MnNa3Se6Ti2 in No. 2 / DFT (r2SCAN) / effective hole mass 9° away from the [01−1] direction 2.2 m₀ / effective hole mass 9° away from the [111] direction 2.8 m₀ / effective hole mass 25° away from the [1−1−1] direction 6.0 m₀